DFT results

r2SCAN gives a scandium atom occupying a niobium lattice site in Ca-Nb-Ir compound CaNb2Ir2 in I4/mmm (1 in every 10 substituted) a density of states within about 0.4 eV of the Fermi level of 0.470 states/eV per atom.